Calculated properties

CuMnO2 (C2/m) / DFT (r²SCAN) / r2SCAN mean-field band gap underlying one-shot GW: 0.84 eV
trigonal K3V3O8 (P-3m1, no. 164), start: r²SCAN / DFT (r²SCAN) / r2SCAN mean-field band gap underlying one-shot GW: 0.83 eV